First-principles data

When Ag2CoAlS4 (C2) is calculated with HSE06, the calculated band gap is 0.0 eV.
We ran r2SCAN on the (11-20) surface of Sr2AsI (R-3m) (13.7 Å film) and found that its surface energy σ is 0.7 J m-2.
When a Vac$_\text{O}$[0] center (next to 1 Nb and 1 W) in IrWNbO$_9$ (P3, no. 143) (36-atom cell) is calculated with PBEsol, the electronic density of states near the Fermi level (within about 0.4 eV) is 0.342 states/eV per atom.
We ran HSE06+D3 on a sheet of SnKFI$_2$ (P2$_1$/m, no. 11) (1 layer) and found that its energy of cleavage is 0.2 J m-2.
When a Nb$_\text{Sn}$ center in stannite-type SnHgCu$_2$Se$_4$ (1 in 4) is calculated with r2SCAN+rVV10 (remark: doubtful: the moment doesn't fit the electron count, so bands are partly filled on this k-mesh), the total spin moment per cell is 0.556 Bohr magnetons and the largest atomic spin magnetic moment is 0.359 Bohr magnetons.
We ran BEEF-vdW on PtSbAs(0 0 1) (P2$_1$/c, no. 14) (9.4 Å film) and found that its WF is 5.0 eV.
We ran mTASK on a sheet of In$_2$Te$_5$ (C2/m, no. 12) (2 layers) and found that its IP is 5.1 eV.
We ran PBEsol on a La$_\text{Zr}$ center in Zr$_2$Al$_4$C$_5$ (R$\bar{3}$m, no. 166) (1 in 8) and found that its electronic density of states near the Fermi level (within about 0.4 eV) is 0.218 states/eV per atom.